Calculated properties

Within r2SCAN, PbGe2STe2 [Cm] is found to have a mean atomic volume of 28.0 Å³ per atom.
Within PBEsol, BaFeTeO6 [P312, trigonal] (remark: doubtful) is found to have a mean atomic volume of 14.3 Å³ per atom.